compound & system & theory & remark & mean bond length of peroxide O bound to 3 cations (at the face with the lower vacuum level) [Å] & mean Bader charge of peroxide O bound to 3 cations (at the face with the lower vacuum level) [e] \\
\hline
free-standing (100) slab of tetragonal (P42/nmc) HfO$_2$ with 8 cation layers & hkl for a 3.6 × 3.6 × 5.2 Å cell, 3 O_ads (peroxo) per 37 Å² cell per side & r²SCAN+rVV10 & not checked against measurements; it may have no barrier to the lower form; only metastable & 2.15 & -0.79 \\